Calculated properties

- hydroxylated α-Al2O3(0001), with 15.3 bridging OH per nm², reaction O-H* + (O)2MoCl3* → (O)3MoCl2* + HCl (later ligand exchange; following O-H* + MoCl5 → O-MoCl4* + HCl and then O-H* + O-MoCl4* → (O)2MoCl3* + HCl; the grafted Mo is bonded to two O and one OH of the surface), 1.37 nm² cell: r²SCAN+rVV10 zero-point correction to the activation barrier (from an intermediate) -0.17 eV